formula & system & method & E$_{strained}$ − E$_{unstrained}$ [meV atom⁻¹] & axial stress under uniaxial loading (tensile positive) [GPa] \\
\hline
InP (indium phosphide) & +2% uniaxial strain along [111] & GFN1-xTB (tight binding) & 2.869 & 1.752 \\